Simulation summary

Hf2Ni2Sc (P4/mbm) / r²SCAN / σ_abs/V for a small spherical nanoparticle in water at λ = 400–700 nm: 18 μm²/μm³ / σ_abs/V for a small spherical nanoparticle in water at λ = 700–1350 nm: 4.2 μm²/μm³
In12Mg3Sn (P4/mmm) / r²SCAN / interband contribution to ε_2 at 3 eV: 4.4 / interband contribution to ε_2 at 5 eV: 0.94